DFT results

We ran harmonic transition-state theory on optB88-vdW//rev-vdW-DF2 on NH2N* dissociation to NHN* + H* at the (111) surface of nickel (remark: the same calculation in rev-vdW-DF2 missed its lab check on barriers) and found that its log₁₀ of the forward rate constant kf (s⁻¹) at 200 °C is 1.2, its log₁₀ of the forward rate constant kf (s⁻¹) at 300 °C is 3.2, its log₁₀ of the forward rate constant kf (s⁻¹) at 400 °C is 4.6 and its base-10 logarithm of the per-site reverse rate constant in s⁻¹ at 300 °C and unit coverages is 3.4.
When H loss from cyclo[CCHCHCHCHCH]* to the surface, giving cyclo[CCCHCHCHCH]* + H*, on Ru(10-15) is calculated with harmonic transition-state theory on rev-vdW-DF2 (remark: this method missed its lab check on barriers), the log₁₀ of the forward rate constant kf (s⁻¹) at 200 °C is 6.5, the log₁₀ of the forward rate constant kf (s⁻¹) at 300 °C is 7.7, the log₁₀ of the forward rate constant kf (s⁻¹) at 400 °C is 8.6 and the base-10 logarithm of the per-site reverse rate constant in s⁻¹ at 300 °C and unit coverages is 7.3.
We ran harmonic transition-state theory on RPBE//rev-vdW-DF2 on Si3H8(ads) → SiH3SiH2(ads) + SiH3(ads) on NbSi2(10-12) with Si termination (remark: it probably has a faster way to split; no saddle was found on the path) and found that its log₁₀ of the forward rate constant kf (s⁻¹) at 200 °C is 12.9, its log₁₀ of the forward rate constant kf (s⁻¹) at 300 °C is 13.0, its log₁₀ of the forward rate constant kf (s⁻¹) at 400 °C is 13.1, its base-10 logarithm of the per-site reverse rate constant in s⁻¹ at 300 °C and unit coverages is 5.4 and its log₁₀ of the surface reaction probability per collision from the gas phase at 300 °C is -4.5.
We ran harmonic transition-state theory on optB88-vdW//rev-vdW-DF2 on *MoCl5 + *SiCl3 → *MoCl4 + *SiCl4 on Si-terminated tetragonal-phase MoSi2(112) (remark: the same calculation in rev-vdW-DF2 missed its lab check on barriers; a lower path, on which other bonds change too, may exist; further bonds break past the saddle) and found that its base-10 logarithm of the per-site forward rate constant in s⁻¹ at 200 °C and unit coverages is -2.4, its base-10 logarithm of the per-site forward rate constant in s⁻¹ at 300 °C and unit coverages is 0.2, its base-10 logarithm of the per-site forward rate constant in s⁻¹ at 400 °C and unit coverages is 2.1 and its base-10 logarithm of the per-site reverse rate constant in s⁻¹ at 300 °C and unit coverages is 6.8.
We ran harmonic transition-state theory on RPBE//rev-vdW-DF2 on CHCHCHCO* dissociation to CCHCHCO* + H* at the (111) surface of rhodium and found that its log₁₀ of the forward rate constant kf (s⁻¹) at 200 °C is 10.5, its log₁₀ of the forward rate constant kf (s⁻¹) at 300 °C is 11.0, its log₁₀ of the forward rate constant kf (s⁻¹) at 400 °C is 11.4 and its base-10 logarithm of the per-site reverse rate constant in s⁻¹ at 300 °C and unit coverages is 7.9.
We ran harmonic transition-state theory on rev-vdW-DF2 on the reaction of adsorbed Ru(C2H5)Cl(CO)3 with adsorbed H to form adsorbed RuCl(CO)3 and adsorbed C2H6 on the Al-terminated (100) facet of RuAl (remark: this method missed its lab check on barriers; a much lower path may exist) and found that its base-10 logarithm of the per-site forward rate constant in s⁻¹ at 200 °C and unit coverages is -4.6, its base-10 logarithm of the per-site forward rate constant in s⁻¹ at 300 °C and unit coverages is -1.6, its base-10 logarithm of the per-site forward rate constant in s⁻¹ at 400 °C and unit coverages is 0.5 and its base-10 logarithm of the per-site reverse rate constant in s⁻¹ at 300 °C and unit coverages is -10.5.
We ran harmonic transition-state theory on rev-vdW-DF2 on the reaction TiCpCl2* + AlH3Cl* → TiHCpCl2* + AlH2Cl* on Al-terminated γ-TiAl(110) (remark: this method missed its lab check on barriers; a bond is so stretched that an adsorbate may be little more than its pieces; the barrier may be far too high, as the path may not begin at the reactant's lowest pose; further bonds break past the saddle) and found that its base-10 logarithm of the per-site forward rate constant in s⁻¹ at 200 °C and unit coverages is 9.0, its base-10 logarithm of the per-site forward rate constant in s⁻¹ at 300 °C and unit coverages is 9.7, its base-10 logarithm of the per-site forward rate constant in s⁻¹ at 400 °C and unit coverages is 10.1 and its base-10 logarithm of the per-site reverse rate constant in s⁻¹ at 300 °C and unit coverages is 9.3.
We ran harmonic transition-state theory on RPBE//rev-vdW-DF2 on dissociation of adsorbed CH2NH into CHNH* and H* on Si-terminated Mo3Si(110) and found that its log₁₀ of the forward rate constant kf (s⁻¹) at 200 °C is 5.3, its log₁₀ of the forward rate constant kf (s⁻¹) at 300 °C is 6.7, its log₁₀ of the forward rate constant kf (s⁻¹) at 400 °C is 7.7, its base-10 logarithm of the per-site reverse rate constant in s⁻¹ at 300 °C and unit coverages is 11.0 and its log₁₀ of the surface reaction probability per collision from the gas phase at 300 °C is -3.6.
We ran harmonic transition-state theory on rev-vdW-DF2 on the reaction Mo((CH3)3CN)2(N(CH3)2)2* → Mo(CH3C(CH2)(CH3)N)((CH3)3CN)(N(CH3)2)2* + H* on Mo(110) precovered with 4.6 O per nm² (1.75 nm² cell) (remark: this method missed its lab check on clean surfaces' barriers; may be too fast, as any rise to the separated fragments isn't counted) and found that its log₁₀ of the forward rate constant kf (s⁻¹) at 200 °C is 2.0, its log₁₀ of the forward rate constant kf (s⁻¹) at 300 °C is 3.8, its log₁₀ of the forward rate constant kf (s⁻¹) at 400 °C is 5.0 and its log10 of the reactive sticking coefficient at 300 °C, neglecting site blocking by the layer is 0.0.
We ran harmonic transition-state theory on RPBE//rev-vdW-DF2 on dissociation of adsorbed CHNH into HCN* and H* on Al-terminated Al3Ti(110) and found that its log₁₀ of the forward rate constant kf (s⁻¹) at 200 °C is 3.6, its log₁₀ of the forward rate constant kf (s⁻¹) at 300 °C is 5.3, its log₁₀ of the forward rate constant kf (s⁻¹) at 400 °C is 6.6 and its base-10 logarithm of the per-site reverse rate constant in s⁻¹ at 300 °C and unit coverages is 5.7.
When the reaction CFO* → CO* + F* on Co(0001) is calculated with harmonic transition-state theory on optB88-vdW//rev-vdW-DF2 (remark: the same calculation in rev-vdW-DF2 missed its lab check on barriers), the log₁₀ of the forward rate constant kf (s⁻¹) at 200 °C is 10.8, the log₁₀ of the forward rate constant kf (s⁻¹) at 300 °C is 11.2, the log₁₀ of the forward rate constant kf (s⁻¹) at 400 °C is 11.5 and the base-10 logarithm of the per-site reverse rate constant in s⁻¹ at 300 °C and unit coverages is -1.5.
We ran harmonic transition-state theory on RPBE//rev-vdW-DF2 on the reaction MoH(NH2)Cp2* → Mo(NH2)Cp2* + H* on Mo/N-terminated β-Mo2N(001) and found that its log₁₀ of the forward rate constant kf (s⁻¹) at 200 °C is 8.2, its log₁₀ of the forward rate constant kf (s⁻¹) at 300 °C is 9.1, its log₁₀ of the forward rate constant kf (s⁻¹) at 400 °C is 9.7 and its base-10 logarithm of the per-site reverse rate constant in s⁻¹ at 300 °C and unit coverages is 9.7.
We ran harmonic transition-state theory on optB88-vdW//rev-vdW-DF2 on the formation of H* and O* from OH* on the Ru/Si-terminated (110) slab of RuSi in its CsCl-type phase (remark: the same calculation in rev-vdW-DF2 missed its lab check on barriers) and found that its log₁₀ of the forward rate constant kf (s⁻¹) at 200 °C is -0.4, its log₁₀ of the forward rate constant kf (s⁻¹) at 300 °C is 1.8, its log₁₀ of the forward rate constant kf (s⁻¹) at 400 °C is 3.4 and its base-10 logarithm of the per-site reverse rate constant in s⁻¹ at 300 °C and unit coverages is 2.2.
We ran harmonic transition-state theory on r2SCAN+rVV10//rev-vdW-DF2 on *C6H6 + *O → *cyclo[CCHCHCHCHCH] + *OH on the (111) facet of Ir (remark: the same calculation in rev-vdW-DF2 missed its lab check on barriers) and found that its base-10 logarithm of the per-site forward rate constant in s⁻¹ at 200 °C and unit coverages is -5.5, its base-10 logarithm of the per-site forward rate constant in s⁻¹ at 300 °C and unit coverages is -2.2, its base-10 logarithm of the per-site forward rate constant in s⁻¹ at 400 °C and unit coverages is 0.2 and its base-10 logarithm of the per-site reverse rate constant in s⁻¹ at 300 °C and unit coverages is 3.8.
We ran harmonic transition-state theory on rev-vdW-DF2 on the splitting of cyclo[CCH2CHCHCHCHCHCH] into cyclo[CCH2CCHCHCHCHCH] and atomic hydrogen on silicon-terminated PtSi(011) (all species adsorbed, axes b < a < c) (remark: this method missed its lab check on barriers) and found that its log₁₀ of the forward rate constant kf (s⁻¹) at 200 °C is -1.9, its log₁₀ of the forward rate constant kf (s⁻¹) at 300 °C is 0.7, its log₁₀ of the forward rate constant kf (s⁻¹) at 400 °C is 2.6 and its base-10 logarithm of the per-site reverse rate constant in s⁻¹ at 300 °C and unit coverages is 2.6.
When SiHN(C(CH3)(NCH(CH3)2))(CH(CH3)2)* → SiN(C(CH3)(NCH(CH3)2))(CH(CH3)2)* + H* on the Co/Si-terminated CoSi(100) surface is calculated with harmonic transition-state theory on optB88-vdW//rev-vdW-DF2 (remark: the same calculation in rev-vdW-DF2 missed its lab check on barriers), the log₁₀ of the forward rate constant kf (s⁻¹) at 200 °C is 9.0, the log₁₀ of the forward rate constant kf (s⁻¹) at 300 °C is 9.7, the log₁₀ of the forward rate constant kf (s⁻¹) at 400 °C is 10.3 and the base-10 logarithm of the per-site reverse rate constant in s⁻¹ at 300 °C and unit coverages is 11.3.
We ran harmonic transition-state theory on optB88-vdW//rev-vdW-DF2 on the reaction chd* → cyclo[CH2CHCHCHCHCH]* + H* on Si-terminated TiSi(210) (axes b < c < a) (chd: 1,3-cyclohexadiene) (remark: the same calculation in rev-vdW-DF2 missed its lab check on barriers) and found that its log₁₀ of the forward rate constant kf (s⁻¹) at 200 °C is 7.2, its log₁₀ of the forward rate constant kf (s⁻¹) at 300 °C is 8.2, its log₁₀ of the forward rate constant kf (s⁻¹) at 400 °C is 8.8, its base-10 logarithm of the per-site reverse rate constant in s⁻¹ at 300 °C and unit coverages is 10.5 and its log₁₀ of the surface reaction probability per collision from the gas phase at 300 °C is -0.2.
When SiN(CH3)2* → N(CH3)2* + Si* on the (111) face of NiSi2 terminated by Si is calculated with harmonic transition-state theory on optB88-vdW//rev-vdW-DF2 (remark: the same calculation in rev-vdW-DF2 missed its lab check on barriers), the log₁₀ of the forward rate constant kf (s⁻¹) at 200 °C is 7.3, the log₁₀ of the forward rate constant kf (s⁻¹) at 300 °C is 8.3, the log₁₀ of the forward rate constant kf (s⁻¹) at 400 °C is 9.1 and the base-10 logarithm of the per-site reverse rate constant in s⁻¹ at 300 °C and unit coverages is 5.6.
When the reaction Al(iPr-amd)(CH3)2* → Al(iPr-amd)(CH3)* + CH3* on Al-terminated θ-CuAl2(001) (iPr-amd: N,N'-diisopropylacetamidinate) is calculated with harmonic transition-state theory on RPBE//rev-vdW-DF2 (remark: the barrier may be too low, as DFT didn't follow the whole path; the reactant is unbound in this method, so this means little), the log₁₀ of the forward rate constant kf (s⁻¹) at 200 °C is 13.0, the log₁₀ of the forward rate constant kf (s⁻¹) at 300 °C is 13.1 and the log₁₀ of the forward rate constant kf (s⁻¹) at 400 °C is 13.1.
When the step in which adsorbed NH3 and adsorbed Br react to give adsorbed NH2 and adsorbed HBr on Al/Sc-terminated Al3Sc(111) is calculated with harmonic transition-state theory on RPBE//rev-vdW-DF2, the base-10 logarithm of the per-site forward rate constant in s⁻¹ at 200 °C and unit coverages is -4.5, the base-10 logarithm of the per-site forward rate constant in s⁻¹ at 300 °C and unit coverages is -1.7, the base-10 logarithm of the per-site forward rate constant in s⁻¹ at 400 °C and unit coverages is 0.2 and the base-10 logarithm of the per-site reverse rate constant in s⁻¹ at 300 °C and unit coverages is 10.4.
When CHNH(ads) → CH(ads) + NH(ads) on TaSi2(10-12) with Si termination is calculated with harmonic transition-state theory on optB88-vdW//rev-vdW-DF2 (remark: the same calculation in rev-vdW-DF2 missed its lab check on barriers), the log₁₀ of the forward rate constant kf (s⁻¹) at 200 °C is 8.5, the log₁₀ of the forward rate constant kf (s⁻¹) at 300 °C is 9.3 and the log₁₀ of the forward rate constant kf (s⁻¹) at 400 °C is 9.9.
When W(OH)F4* dissociation to WOF4* + H* at the (110) surface of tungsten is calculated with harmonic transition-state theory on RPBE//rev-vdW-DF2, the log₁₀ of the forward rate constant kf (s⁻¹) at 200 °C is 7.3, the log₁₀ of the forward rate constant kf (s⁻¹) at 300 °C is 8.3, the log₁₀ of the forward rate constant kf (s⁻¹) at 400 °C is 8.9 and the base-10 logarithm of the per-site reverse rate constant in s⁻¹ at 300 °C and unit coverages is 0.5.
We ran harmonic transition-state theory on r2SCAN+rVV10//rev-vdW-DF2 on the reaction cyclo[C(CH3)(SiH3)CHCHCHCH]* → (MeCp)* + SiH3* on Sc/Si-terminated ScSi(010) (axes c < a < b) (remark: the same calculation in rev-vdW-DF2 missed its lab check on barriers; the program warned about an electronic state; it probably has a faster way to split) and found that its log₁₀ of the forward rate constant kf (s⁻¹) at 200 °C is 8.4, its log₁₀ of the forward rate constant kf (s⁻¹) at 300 °C is 9.3, its log₁₀ of the forward rate constant kf (s⁻¹) at 400 °C is 9.9, its base-10 logarithm of the per-site reverse rate constant in s⁻¹ at 300 °C and unit coverages is -2.4 and its log₁₀ of the surface reaction probability per collision from the gas phase at 300 °C is 0.0.
When the reaction SiH* → H* + Si* on Si-terminated HfSi(210) (axes b < c < a) is calculated with harmonic transition-state theory on rev-vdW-DF2 (remark: this method missed its lab check on barriers), the log₁₀ of the forward rate constant kf (s⁻¹) at 200 °C is 10.8, the log₁₀ of the forward rate constant kf (s⁻¹) at 300 °C is 11.2, the log₁₀ of the forward rate constant kf (s⁻¹) at 400 °C is 11.5 and the base-10 logarithm of the per-site reverse rate constant in s⁻¹ at 300 °C and unit coverages is 9.9.
When the reaction cyclo[C(CH2CH3)(SiH3)CHCHCHCH]* → cyclo[C(CH2CH3)(SiH2)CHCHCHCH]* + H* on Ni/Si-terminated NiSi(010) (axes b < a < c) is calculated with harmonic transition-state theory on rev-vdW-DF2 (remark: this method missed its lab check on barriers), the log₁₀ of the forward rate constant kf (s⁻¹) at 200 °C is 12.7, the log₁₀ of the forward rate constant kf (s⁻¹) at 300 °C is 12.8, the log₁₀ of the forward rate constant kf (s⁻¹) at 400 °C is 12.9, the base-10 logarithm of the per-site reverse rate constant in s⁻¹ at 300 °C and unit coverages is 8.5 and the log₁₀ of the surface reaction probability per collision from the gas phase at 300 °C is 0.0.
We ran harmonic transition-state theory on RPBE//rev-vdW-DF2 on the reaction Cu(dmap)* + H* → Cu* + Hdmap* on Cu(111) (Hdmap: 1-dimethylamino-2-propanol, dmap: 1-dimethylamino-2-propoxide) (remark: the saddle is only one stage's, and another may be higher; DFT didn't follow the whole path) and found that its base-10 logarithm of the per-site forward rate constant in s⁻¹ at 200 °C and unit coverages is 8.2, its base-10 logarithm of the per-site forward rate constant in s⁻¹ at 300 °C and unit coverages is 9.2, its base-10 logarithm of the per-site forward rate constant in s⁻¹ at 400 °C and unit coverages is 9.9 and its base-10 logarithm of the per-site reverse rate constant in s⁻¹ at 300 °C and unit coverages is 12.4.
We ran harmonic transition-state theory on RPBE//rev-vdW-DF2 on dissociation of adsorbed AlCl2 into AlCl* and Cl* on Al-terminated Al3Ta(110) and found that its log₁₀ of the forward rate constant kf (s⁻¹) at 200 °C is 7.5, its log₁₀ of the forward rate constant kf (s⁻¹) at 300 °C is 8.4, its log₁₀ of the forward rate constant kf (s⁻¹) at 400 °C is 9.0 and its base-10 logarithm of the per-site reverse rate constant in s⁻¹ at 300 °C and unit coverages is 12.4.
When the reaction SiCl2N(CH3)2* → SiClN(CH3)2* + Cl* on Si-terminated tetragonal WSi2(112) is calculated with harmonic transition-state theory on r2SCAN+rVV10//rev-vdW-DF2 (remark: the same calculation in rev-vdW-DF2 missed its lab check on barriers), the log₁₀ of the forward rate constant kf (s⁻¹) at 200 °C is 10.1, the log₁₀ of the forward rate constant kf (s⁻¹) at 300 °C is 10.5, the log₁₀ of the forward rate constant kf (s⁻¹) at 400 °C is 10.9 and the base-10 logarithm of the per-site reverse rate constant in s⁻¹ at 300 °C and unit coverages is 9.1.
When Si3H8(ads) → SiH3SiHSiH3(ads) + H(ads) on TiSi2(111) (C54 phase, Si termination, Cl precoverage 10.3 nm⁻²) (1.36 nm² cell) is calculated with harmonic transition-state theory on optB88-vdW//rev-vdW-DF2 (remark: the same calculation in rev-vdW-DF2 missed its lab check on clean surfaces' barriers; the surface itself rearranges; the layer rearranges into a lower form than its reference; an adsorbed state may be short-lived; it may split as it lands; the layer has a lower arrangement that the search missed; counts from the reactant's rearranged layer; the top may be too high, as its layer is in a higher form than the reactant's; may include a further rebuilding of the surface), the log₁₀ of the forward rate constant kf (s⁻¹) at 200 °C is -10.2, the log₁₀ of the forward rate constant kf (s⁻¹) at 300 °C is -6.4 and the log₁₀ of the forward rate constant kf (s⁻¹) at 400 °C is -3.8.
When Ta(NH2)Cl3* dissociation to Ta(NH)Cl3* + H* over ε-TaN(10-11) with N termination is calculated with harmonic transition-state theory on optB88-vdW//rev-vdW-DF2 (remark: the same calculation in rev-vdW-DF2 missed its lab check on barriers; the saddle is mainly another motion than the bond's breaking; further bonds break past the saddle), the log₁₀ of the forward rate constant kf (s⁻¹) at 200 °C is 3.7, the log₁₀ of the forward rate constant kf (s⁻¹) at 300 °C is 5.2, the log₁₀ of the forward rate constant kf (s⁻¹) at 400 °C is 6.4 and the base-10 logarithm of the per-site reverse rate constant in s⁻¹ at 300 °C and unit coverages is -5.0.
We ran harmonic transition-state theory on optB88-vdW//rev-vdW-DF2 on the dissociation AlI* → Al* + I* on Al/Ir-terminated IrAl(110) (remark: the same calculation in rev-vdW-DF2 missed its lab check on barriers) and found that its log₁₀ of the forward rate constant kf (s⁻¹) at 200 °C is 5.9, its log₁₀ of the forward rate constant kf (s⁻¹) at 300 °C is 7.0, its log₁₀ of the forward rate constant kf (s⁻¹) at 400 °C is 7.8, its base-10 logarithm of the per-site reverse rate constant in s⁻¹ at 300 °C and unit coverages is 9.8 and its log₁₀ of the surface reaction probability per collision from the gas phase at 300 °C is 0.0.